Crystal & Case & Functional & Remark & Result \\
\hline
rutile-type TiO2–HfO2 superlattice with (110) interfaces & 2 and 1 cation planes in turn, stress-free, space group P-1 & HSE06 on r²SCAN+rVV10 geometries & not checked against measurements; the rutile cell can't hold a distortion that may lower it & calculated electronic band gap 3.80 eV \\
amorphous InGaZnO4 of low density (5.24 g/cm³) & O atom (bonded to 1 Ga and 2 Zn at 1.81 to 1.93 Å), defect-free, quenched sample 6 & r²SCAN with semicore states & such values missed their lab check; a learned potential made the glass & C_Q(¹⁷O) 4.82 MHz \\
α-cristobalite SiO2(101) with 4.9 Si-H per nm² & reaction Si-H* + MoOCl4 → Si-Cl* + MoHOCl3, 1.63 nm² cell & optB88-vdW//r²SCAN+rVV10 & r2SCAN+rVV10 missed its lab check on barriers & activation energy from the adsorbed state 1.16 eV; energy of the transition state with respect to the separated reactants 0.54 eV \\
a-HfO2 with an OH site density of 6.7 sites/nm² & reaction Ru(tmm)(CO)3 → Ru(tmm)(CO)2* + CO (Ru(tmm)(CO)3 = tricarbonyl(trimethylenemethane)ruthenium) at a full inhibitor layer of 3-hexyne (bound by hexyne + H* → C6H11*; 2.5 per nm²), less one molecule per cell,, 1.19 nm² cell & r²SCAN+rVV10 & not checked against measurements; one patch of a glass that a learned potential made & energy of the transition state with respect to the separated reactants 1.25 eV; activation energy from the adsorbed state 2.04 eV; TS energy on the inhibited surface relative to that on the uninhibited surface, each at its best site 0.54 eV; ΔEr for forming the adsorbed products from the non-interacting reactants 1.06 eV; ΔE, separated reactants → separated products 1.18 eV \\
Ru(tmm)(CO)3 adsorbed on Ru(0001) precovered with 7.5 NH per nm² & 1.59 nm² cell, tmm: trimethylenemethane & RPBE//rev-vdW-DF2 & the same calculation in rev-vdW-DF2 missed its lab check on clean surfaces & adsorption energy ΔE_ads (exothermic negative) 0.32 eV \\
metal–ferroelectric–metal stack (P4mm PbTiO3 (001) film, NiAl (001) electrodes with Ni termination, short-circuited) & 17 cation planes thick, ending in PbO, CsCl-type NiAl strained to fit the film, abrupt single-domain model & PBEsol with a finer k-mesh on r²SCAN+rVV10 geometries & the same calculation in HSE06 missed its lab check; a band edge may be pinned at the Fermi level & electron Schottky barrier height with polarization pointing away from the interface 0.94 eV; electron Schottky barrier height with polarization pointing toward the interface 0.33 eV; p-type Schottky barrier with polarisation pointing away from the interface 0.73 eV; depth of the valence-band maximum below the electrode Fermi level (P toward the interface) 1.34 eV \\
one platinum atom replacing a host atom in the outermost atomic plane of the stepped (321) face of molybdenum & - & rev-vdW-DF2 & this method missed its lab check on pure metals & Pt_Mo defect formation energy with chemical potentials from solid Pt and solid Mo -1.15 eV; E_seg (vs. equivalent site 4.0 Å deep, negative when this site is preferred) -1.43 eV \\
polar o-phase (Pca21) ZrO2 (101) film with 8 layers of metal ions and vacuum on both sides & polar axis c, 1×2 cell, with 3 × (F⁻ added on the positive face and O replaced by F on the negative face) per 74 Å² cell & r²SCAN+rVV10 & not checked against measurements & out-of-plane distance between metal-ion layers 1 and 2, numbered from the positively poled face 1.625 Å; out-of-plane distance between metal-ion layers 2 and 3, numbered from the positively poled face 1.897 Å; out-of-plane distance between metal-ion layers 3 and 4, numbered from the positively poled face 1.756 Å; out-of-plane distance between metal-ion layers 4 and 5, numbered from the positively poled face 1.857 Å; out-of-plane distance between metal-ion layers 5 and 6, numbered from the positively poled face 1.788 Å; out-of-plane distance between metal-ion layers 6 and 7, numbered from the positively poled face 1.892 Å \\
Ir(111)-(2×2) with 0.25 ML of O in fcc sites & O atom (in O2; bonded to O, and to 2 Ir of the surface) of reacted O3 (split into O2 (on Ir) and O (on Ir)), coverage 0.98 per nm² & r²SCAN ΔSCF on r²SCAN+rVV10 geometries & other products may be lower & oxygen 1s electron binding energy below the Fermi level after calibration against a single experimental peak 531.22 eV \\
Cu(111) (clean surface) & reaction Hf(MeCp)2Me(OMe) → Hf(MeCp)2(OMe)* + Me* (Hf(MeCp)2Me(OMe) = methoxo(methyl)bis(methylcyclopentadienyl)hafnium), 1.48 nm² cell & optB88-vdW//r²SCAN+rVV10 & not checked against measurements & ΔEr for forming the adsorbed products from the non-interacting reactants -0.75 eV \\
amorphous In-Ga-Zn oxide (In:Ga:Zn = 5:1:6) & Zn atom (bonded to 5 O; 3.00 Å from the defect) at interstitial H (charge -1; as H on metal; nearest metals Zn at 1.6 Å, In at 2.0 Å, Zn at 3.0 Å, Ga at 3.1 Å and Zn at 3.2 Å) & r²SCAN & not checked against measurements; a learned potential made the glass; usually not the lowest form at this charge; without the cell's charged background, about 0.2 eV higher per unit of positive charge; with the core hole its sign may differ & initial-state Zn 1s binding energy relative to the average for zinc in the defect-free film -0.07 eV; initial-state Zn 1s core-level shift (CLS) from the same atom's binding energy in the pristine structure -0.07 eV \\
the gas-phase dissociative electron attachment e⁻ + AlMe2(StBu) → AlMe2 + StBu⁻ & - & PBE0-D3(BJ)//ωB97X-D3(BJ) & not checked against measurements & thermodynamic threshold energy at 0 K 1.93 eV \\
amorphous Si3N4 with surface densities of 4.3 NH2 and 4.3 NH per nm² & reaction Ru(chd)(CO)3 → RuC9H8O3(NH2)* (in which the surface's Si-N bond parts, with what it took from the surface in brackets; Ru(chd)(CO)3 = tricarbonyl(1,3-cyclohexadiene)ruthenium), 1.16 nm² cell, gas at 10 Pa & transition-state theory on HSE06-D3(BJ)//r²SCAN+rVV10 & r2SCAN+rVV10 missed its lab check on sticking probabilities; its edge-sharing tetrahedra may be unusually reactive; one patch of a glass that a learned potential made; the product can fall back, so it assumes a further step that takes 1 s; the slab has a lower form; with estimated vibrations & log10 of the net rate per site in s⁻¹ at 150 °C, for this reaction in the absence of competing ones -13.4; log10 of the net rate per site in s⁻¹ at 250 °C, for this reaction in the absence of competing ones -11.4; log10 of the net rate per site in s⁻¹ at 350 °C, for this reaction in the absence of competing ones -10.5; log10 of the net rate per site in s⁻¹ at 450 °C, for this reaction in the absence of competing ones -11.1 \\
a-Al2O3 with an OH site density of 7.2 sites/nm² & reaction O-H* + Mo(NtBu)2(NMe2)2 → O-Mo(NtBu)2(NMe2)* + HNMe2 (Mo(NtBu)2(NMe2)2 = bis(tert-butylimido)bis(dimethylamido)molybdenum) at a full inhibitor layer of butylphosphonic acid (bound by BuPO3H2 + OH* → PC4H10O3* + H2O; 5.4 per nm²), less one molecule per cell,, 1.11 nm² cell, gas at 10 Pa & transition-state theory on rev-vdW-DF2//r²SCAN+rVV10 & not checked against measurements; crowded by its periodic images; from a constrained structure, not a true saddle; one patch of a glass that a learned potential made; the reference layer relaxed to a lower form; the slab has a lower form; with estimated vibrations & base-10 logarithm of the unimolecular rate constant from the adsorbed state in s⁻¹ at 250 °C -76.3 \\
reaction CH* → C* + H* on Si-terminated C49-TiSi2(021) (axes a < c < b) & - & rev-vdW-DF2 & this method missed its lab check & activation energy (Ea) relative to the adsorbed reactant state 1.50 eV \\
diamond cubic Si & complex formed by nitrogen in an interstitial position and tellurium on a lattice site, charge +1, Cs symmetry, local vibrational mode: the 3rd highest of 3, mostly of atoms other than the defect's N & r²SCAN & - & fractional contribution to the mode kinetic energy from a Si neighbour 1.76 Å away from the N of the defect 0.47; fractional contribution to the mode kinetic energy from a Si neighbour 1.74 Å away from the N of the defect 0.22; fractional contribution to the mode kinetic energy from a Si neighbour 1.71 Å away from the N of the defect 0.19; fractional contribution of the defect's nitrogen atom to the kinetic energy of the mode 0.05 \\
the reaction 1/2 [RhCl(PF3)2]2(g) + 1/4 N2H4(g) → Rh(s) + 2 PF3(g) + 1/4 N2(g) + HCl(g) & - & RPBE//rev-vdW-DF2 & this method missed its lab check, putting depositions too far uphill & ΔE_elec of reaction 0.81 eV; thermodynamic driving force as ΔG of reaction at 200 °C, each gas at 1 bar -1.29 eV; thermodynamic driving force as ΔG of reaction at 300 °C, each gas at 1 bar -1.67 eV; thermodynamic driving force as ΔG of reaction at 400 °C, each gas at 1 bar -2.04 eV \\
wurtzite AlN co-doped with Ca (12.5% of cation sites) and Sn (12.5% of cation sites) & stress-free, one quasi-random Al36Ca6Sn6N48 cell & GGA-PBEsol & - & clamped static relative permittivity perpendicular to the c axis 9.72; static relative permittivity εr along c at constant strain 11.35 \\